Computed values

crystal; symmetry; case; method; ¹H isotropic hyperfine coupling constant [MHz]; T(¹H) (A∥ = A_iso + 2T) [MHz]; N↑ − N↓ in the atom's Voronoi cell [electrons]
alpha-Al2O3; R-3c; Zr on Al's site next to interstitial H, charge -2, spin 1, about C3 symmetry, nucleus: H with 1 Al at 1.61 Å and 1 Zr at 1.78 Å, part of the defect, 1.78 Å from the atom with the most spin; DD-PBE0 on HSE06 geometries; -16.8; 5.39; 0.127